First-principles data

Within LAK, CoPd2 (C2/m) (ferromagnetic) is found to have a magnetization M of 0.9 μ_B/atom.
TiHf2VO8 (C222) ((100) plane strained biaxially by +2%) was studied in GGA-PBEsol, where its magnetization M equals 0.1 μ_B/atom.
Within MVS, BaMn2PSb (I4mm) (spins ferromagnetic) is found to have a magnetization M of 1.3 μ_B/atom.
Sc2MnAgC (P4/mmm) was studied in GGA-PBEsol, where its magnetization M equals 0.0 μ_B/atom.
NbCrP (P-62m) was studied in DFT-LDA, where its magnetization M equals 0.0 μ_B/atom.
Within HSE, CoGeO3 (R32) is found to have a magnetization M of 0.6 μ_B/atom.
HfCo4Ge3 (I4/mmm) was studied in rMS-RPBEl, where its magnetization M equals 0.3 μ_B/atom.
Within r²SCAN, Sc7Fe2Te2 (Imm2) is found to have a magnetization M of 0.1 μ_B/atom.
Within mBEEF, CrCoGe (P63/mmc) is found to have a magnetization M of 1.1 μ_B/atom.
WFe2Zn (P4/mmm) was studied in PBEsol+SOC, where its magnetization M equals 0.6 μ_B/atom.
Within HSE, Pb2VMo2Se10 (P-3m1) is found to have a magnetization M of 0.1 μ_B/atom.
Within PBEsol+SOC, Mg6MnAs2 (P-62m) (-0.75% uniaxial strain parallel to [0001]) is found to have a magnetization M of 0.4 μ_B/atom.